Simulation summary

| Formula | Space group | Theory | Magnetic moment [μB per atom] |
|---|---|---|---|
| Hf6CoSi3 | No. 71 | r2SCAN meta-GGA | 0.00 |
| Tl6SBr4 | No. 128 | r²SCAN+rVV10 | 0.00 |